DFT results

[HSE06-D3(BJ)//r2SCAN+rVV10] OH-covered Cu2O(100) (5.6 bridging OH per nm²), a model for native Cu oxide, full inhibitor layer of butylphosphonic acid (bound by BuPO3H2 + OH* → PC4H10O3* + H2O), 1.43 nm² cell, 5.6 molecules per nm² (remark: r2SCAN+rVV10 missed its lab check on layers' densities and losses): mean reaction energy per molecule = -1.27 eV, reaction energy of putting back the most weakly held molecule = -1.28 eV
[optB88-vdW//r2SCAN+rVV10] clean Cu(111), full inhibitor layer of pentanenitrile (bound by BuCN → C5H8N* + ½ H2), 1.48 nm² cell, 6.1 molecules per nm² (remark: r2SCAN+rVV10 missed its lab check on layers' densities and losses; the full layer is unfavourable at 200 °C and 100 Pa; this layer may not form): mean reaction energy per molecule = 0.09 eV, reaction energy of putting back the most weakly held molecule = -0.14 eV
[r2SCAN+rVV10] (2×1) oxygen-covered Mo(110) surface (½ ML in threefold sites), full inhibitor layer of (dimethylamino)trimethylsilane (bound by SiMe3(NMe2) → SiC3H9* + C2H6N*), 1.82 nm² cell, 1.1 molecules per nm² (remark: this method missed its lab check on layers' densities and losses; sensitive to the site): mean reaction energy per molecule = -2.17 eV, reaction energy of putting back the most weakly held molecule = -2.14 eV
[r2SCAN+rVV10] amorphous Al2O3 with 7.2 OH per 100 Å² of surface, full inhibitor layer of butanoic acid (bound by nPrCOOH + OH* → C4H7O2* + H2O), 1.11 nm² cell, 4.5 molecules per nm² (remark: this method missed its lab check on layers' densities and losses; one patch of a glass that a learned potential made; the slab has a lower form): mean reaction energy per molecule = -0.57 eV, reaction energy of putting back the most weakly held molecule = -0.58 eV
[optB88-vdW//r2SCAN+rVV10] bare (100) face of TiN, full inhibitor layer of hexafluoroacetylacetone (enol) (bound by Hhfac → C5HO2F6* + ½ H2), 1.78 nm² cell, 2.8 molecules per nm² (remark: r2SCAN+rVV10 missed its lab check on layers' densities and losses; its electronic state is in doubt; the full layer is bonded otherwise than a lone molecule): mean reaction energy per molecule = -2.74 eV, reaction energy of putting back the most weakly held molecule = -2.04 eV
[rev-vdW-DF2//r2SCAN+rVV10] amorphous HfO2 with 6.7 OH per 100 Å² of surface, full inhibitor layer of trimethoxy(propyl)silane (bound by Si(nPr)(OMe)3 + H* → SiC5H13O2* + CH4O), 1.19 nm² cell, 2.5 molecules per nm² (remark: r2SCAN+rVV10 missed its lab check on layers' densities and losses; one patch of a glass that a learned potential made): mean reaction energy per molecule = -0.71 eV, reaction energy of putting back the most weakly held molecule = -0.37 eV
[ωB97M-V//r2SCAN+rVV10] amorphous SiO2 with a surface F density of 4.1 nm⁻², full inhibitor layer of aniline (bound by aniline + F* → C6H6N* + HF), 1.45 nm² cell, 3.4 molecules per nm² (remark: r2SCAN+rVV10 missed its lab check on layers' densities and losses; one patch of a glass that a learned potential made; the full layer is unfavourable at 200 °C and 100 Pa; the slab has a lower form; this layer may not form): mean reaction energy per molecule = 0.38 eV, reaction energy of putting back the most weakly held molecule = 0.36 eV
[rev-vdW-DF2//r2SCAN+rVV10] clean Ru(0001), full inhibitor layer of (dimethylamino)dimethyl(3,3,3-trifluoropropyl)silane (bound by SiMe2(C2H4CF3)(NMe2) → SiC7H15NF3* + ½ H2), 1.57 nm² cell, 1.9 molecules per nm² (remark: r2SCAN+rVV10 missed its lab check on layers' densities and losses): mean reaction energy per molecule = -1.11 eV, reaction energy of putting back the most weakly held molecule = -0.88 eV
[optB88-vdW//r2SCAN+rVV10] amorphous WO3 slab with a surface OH density of 4.1 per nm², modeling the native oxide on tungsten, full inhibitor layer of bis(dimethylamino)dimethylsilane (bound by SiMe2(NMe2)2 + 2 H* → SiC4H13N* + C2H7N), 1.46 nm² cell, 2.0 molecules per nm² (remark: r2SCAN+rVV10 missed its lab check on layers' densities and losses; one patch of a glass that a learned potential made; the first product reacted further): mean reaction energy per molecule = -1.45 eV, reaction energy of putting back the most weakly held molecule = -0.91 eV
[HSE06-D3(BJ)//r2SCAN+rVV10] amorphous TiO2 with 4.1 OH per 100 Å² of surface, full inhibitor layer of butanethiol (bound by BuSH + OH* → C4H9S* + H2O), 1.46 nm² cell, 2.7 molecules per nm² (remark: r2SCAN+rVV10 missed its lab check on layers' densities and losses; one patch of a glass that a learned potential made; the full layer is unfavourable at 200 °C and 100 Pa): mean reaction energy per molecule = -0.17 eV, reaction energy of putting back the most weakly held molecule = -0.04 eV
[ωB97M-V//r2SCAN+rVV10] a-Si3N4 with 4.3 NH2/nm² and 4.3 NH/nm², full inhibitor layer of trichloro(propyl)silane (bound by Si(nPr)Cl3 + H* → SiC3H7Cl2* + HCl), 1.16 nm² cell, 2.6 molecules per nm² (remark: r2SCAN+rVV10 missed its lab check on layers' densities and losses; one patch of a glass that a learned potential made; sensitive to the site; the slab has a lower form): mean reaction energy per molecule = -0.42 eV, reaction energy of putting back the most weakly held molecule = -0.30 eV
[ωB97M-V//r2SCAN+rVV10] Si(100)-(2×1), with one H on each dimer atom, full inhibitor layer of butylphosphonic acid (bound by BuPO3H2 + H* → PC4H10O3* + H2), 1.18 nm² cell, 5.1 molecules per nm² (remark: r2SCAN+rVV10 missed its lab check on layers' densities and losses; this layer may not form): mean reaction energy per molecule = -1.55 eV, reaction energy of putting back the most weakly held molecule = -1.26 eV
[optB88-vdW//r2SCAN+rVV10] clean W(110), full inhibitor layer of butanoic acid (bound by nPrCOOH → C4H7O* + O* + ½ H2), 1.48 nm² cell, 4.0 molecules per nm² (remark: r2SCAN+rVV10 missed its lab check on layers' densities and losses; the first product reacted further): mean reaction energy per molecule = -3.49 eV, reaction energy of putting back the most weakly held molecule = -2.65 eV